Computed values

1. intermetallic Pd₂Ni₃ (space group Pm): MACE-MPA-0 (machine-learned potential) arithmetic mean of the Voigt and Reuss shear moduli 60.68 GPa, Hill-averaged Young's modulus 163.8 GPa, highest phonon frequency at q = 0 for the cell used in the calculation 244.8 cm⁻¹, Voigt-Reuss-Hill Poisson ratio ν_VRH 0.349, polycrystalline longitudinal sound velocity 5.105 km/s, polycrystalline transverse sound velocity 2.456 km/s
2. intermetallic Zr₄AgZn (space group P4/mmm), neutral Zn-on-Ag antisite, 24-atom simulation cell, with respect to the elemental phases: r2SCAN+D3(BJ)-ATM+SOC (remark: doubtful: it includes the strain energy of another functional's geometry) formation energy -0.13 eV
3. intermetallic MgNi₂Ga (space group P4/mmm), (1 1 0) slab, 4.1 Å thick film: r2SCAN (remark: doubtful) D(E) averaged from about 0.2 eV below to about 0.2 eV above EF 0.792 states/eV per atom
4. magnesium nickel oxide (Mg₂NiO₃) (space group P3̄m1), neutral vacant O site (next to 3 Mg and 3 Ni), 54-atom host supercell: r2SCAN+rVV10 total spin moment per cell 16.07 Bohr magnetons, largest local spin magnetic moment μ_spin 1.666 Bohr magnetons